First-principles data

Compound & Space group & Theory & Remark & Bulk elastic modulus [GPa] \\
\hline
HfTa$_2$Nb$_3$C$_6$ & P4mm, tetragonal & PET-MAD-S 1.6 (machine-learned potential) & - & 249 \\
Cu$_2$TlAlS$_3$Se & P1, triclinic & DFT-PBEsol & - & 73 \\
SrCdOTe & Cmc2$_1$, orthorhombic & DFT-PBEsol & - & 45 \\
CaYAsS & R3m, rhombohedral & DFT-PBEsol & - & 66 \\
Sr2BiCl2 & I4/mmm & SevenNet-0 (machine-learned potential) & - & 32 \\
Mn2PtB2 & Cmmm & DFT-PBEsol & doubtful: it relaxed to a cell whose proportions differ from the given one's by over 8% & 255 \\
In$_4$AuSb$_4$As & Imm2, orthorhombic & MACE-MPA-0 (machine-learned potential) & - & 44 \\
B2 RuGa & - & DFT-r2SCAN & - & 228 \\
KRbMg$_2$Ag$_2$Te$_4$ & C222, orthorhombic & DFT-PBEsol & - & 24 \\
Al$_5$Y & P4/mmm, tetragonal & DFT-HSE06 & - & 69 \\
InGa$_4$N$_5$ & R3m, rhombohedral & DFT-PBEsol & - & 173 \\
MgRh$_2$O$_6$ & P-31m, trigonal & DFT-PBEsol & - & 127 \\
MgBeGe$_2$P$_4$ & I-4, tetragonal & PET-OMAD-S (machine-learned potential) & - & 77 \\
Li4CaSb2 & R-3m & DFT-PBEsol & - & 34 \\
Ti$_2$WGe$_2$Si$_4$ & C222, orthorhombic & PET-MAD-S 1.6 (machine-learned potential) & - & 146 \\
HfTi$_2$Ag$_3$ & P4/mmm, tetragonal & PET-OMat-S (machine-learned potential) & - & 104 \\
BaCu2Si2N & I4/mmm & vdW-DF3-opt2 & - & 101 \\
Ca2PdAu & Fm-3m & DFT-PBEsol & - & 60 \\
Li$_2$Ca$_2$BrCl$_5$ & P1, triclinic & DFT-HSE06 & - & 22 \\
InGaB$_2$As$_4$ & Amm2, orthorhombic & DFT-PBEsol & - & 87 \\
K2Ag2TiSe4 & C222 & DFT-PBEsol & - & 26 \\
ZrAuIn & P6$_3$mc, hexagonal & SevenNet-l3i5 (machine-learned potential) & - & 79 \\
Na$_2$CdGeSe$_4$ & I-4, tetragonal & DFT-PBEsol & - & 24 \\
CdHfZn$_4$ & P6/mmm, hexagonal & DFT-PBEsol & - & 94 \\